Computed values

Calculations on C11H9O10 (P-3) (gap: G0W0, wavelength: 589, thickness: 500) with G0W0 from r²SCAN yield a theoretical G₀W₀ quasiparticle gap to which the spectrum is aligned of 7.59 eV.